Ir0.5Ti0.5O2 [P42/mnm, No. 136], random mixed crystal | r²SCAN | mixing energy 41.1 meV atom⁻¹ | regular-solution interaction parameter 0.493 eV per shared site | net magnetic spin moment μ_spin 0.04 μB per atom | excess volume over the linear Vegard interpolation between end members 0.6 %
crocoite (PbCrO4) | r²SCAN | electron polaron effective mass 3.2 m_0
scheelite-type YVO4 [I41/a, No. 88], interstitial vanadium | r2SCAN with HSE06 band edges | emission linewidth at room temperature for hole capture by the +2 charge state 0.57 eV
AuIBr [P-1, No. 2] | r2SCAN+rVV10 | Vzz(Au) 12.0 ×10²¹ V/m² | (Vxx − Vyy)/Vzz at the Au site 0.78 | magnitude of CQ(Au) 159 MHz | highest ν_NQR(Au) 87.0 MHz
CaIrPdSi2 [I-4m2, No. 119] | r²SCAN | magnitude of CQ(Ir) 200 MHz | highest ν_NQR(Ir) 99.9 MHz
MnPdPtIn [I-4m2] | r²SCAN | Vzz(Pt) -3.41 ×10²¹ V/m² | (Vxx − Vyy)/Vzz at the Pt site 0.76
W2CoRh [P4/mmm, No. 123] | r2SCAN with spin–orbit coupling | magneto-crystalline anisotropy energy density K_MCA -0.063 MJ/m³ | E_MCA -0.022 meV per magnetic atom
CrFeCo6 [P-6m2, No. 187] | r2SCAN with spin–orbit coupling | μ_orb of Cr (spins ∥ c) -0.005 Bohr magnetons | μ_orb of Fe (spins ∥ c) 0.065 Bohr magnetons | orbital moment μL of Fe for spins parallel to the a axis 0.063 Bohr magnetons
trigonal BaSi2 | HSE06 with spin–orbit coupling | Seebeck coefficient S of the undoped material at room temperature -1 μV/K | Seebeck coefficient S of the undoped material at 600 K -4 μV/K | Seebeck coefficient S of the undoped material at 900 K -7 μV/K
InP/In0.875Ga0.125P0.75Sb0.25 heterojunction grown on InAs(001) | HSE06 with spin–orbit coupling | CBM of In0.875Ga0.125P0.75Sb0.25 relative to InP -0.030 eV | calculated bandgap of In0.875Ga0.125P0.75Sb0.25 0.636 eV
Hg5Te4S [R3m] | r2SCAN with spin–orbit coupling (remark: The undoped crystal's own electrons and holes change the coefficient by 10 μV/K or more up to 10¹⁹ per cm³ at 300 K, up to 10²⁰ at 600 K and up to 10²⁰ at 900 K, and the second set's often at heavier doping and lower temperature too. Those values, of which some even have their sign reversed, hang on the gap, and on giving electrons and holes the same relaxation time. r2SCAN usually makes a gap too narrow) | a-axis Seebeck coefficient αa (undoped, T = 600 K) 3 μV/K | thermopower S (undoped, c direction, 300 K) -54 μV/K | thermopower S (undoped, c direction, 600 K) -55 μV/K | thermopower S (undoped, c direction, 900 K) -31 μV/K
Zr4TiZn [Cmmm, No. 65] | r²SCAN | electron population outside the atomic regions per formula unit 0.22
film of tetragonal CoPt(101) on cubic SiC2N4(111) | r2SCAN+rVV10 (remark: this method failed a lab check: work of separation) | W_sep 1.06 J/m2
film of orthorhombic BiInO3(010) on orthorhombic CaB2O4(001) | r2SCAN+rVV10 with HSE06 band edges | CBM of BiInO3 relative to CaB2O4 -2.32 eV
triclinic Ag2Mo2O7, substitutional Nb impurity at the Mo site, Wyckoff position 2i (0.24, 0.73, 0.04), chemical potentials set by the decomposition products | r2SCAN with HSE06 band edges | formation energy in the 0 charge state with the Fermi level at the valence band maximum 1.22 eV | formation energy in the -1 charge state with the Fermi level at the valence band maximum 2.13 eV
NaHg2 [P6/mmm, No. 191] | r²SCAN | magnitude of CQ(Hg) 139 MHz | highest ν_NQR(Hg) 69.4 MHz